Computed values

compound, space group, system, method, computed minimum direct band gap [eV]
BaPdTe, #109, "(110) slab, 11.4 Å film", HSE, 1.067
AgSbSe, #62, "(010) slab, 6.4 Å film", DFT-LDA, 0.712